- Pt7InBi2P2 (I4/mmm): DFT (r2SCAN) mean Bader charge (Pt) -0.44 e, mean Bader charge (In) 1.13 e, mean Bader charge (Bi) 0.68 e, mean Bader charge (P) 0.30 e
- Ca5Rh2Bi (I4/mcm): DFT (r2SCAN) mean Bader charge (Ca) 1.27 e, mean Bader charge (Rh) -2.08 e, mean Bader charge (Bi) -2.18 e
- TiCoAl2 (P4/mmm): DFT (r2SCAN) mean Bader charge (Ti) 0.76 e, mean Bader charge (Co) -2.42 e, mean Bader charge (Al) 0.83 e
- NaIn(PO4)F (C2/c): DFT (r2SCAN) mean Bader charge (Na) 0.90 e, mean Bader charge (In) 2.15 e, mean Bader charge (P) 3.88 e, mean Bader charge (O) -1.54 e, mean Bader charge (F) -0.78 e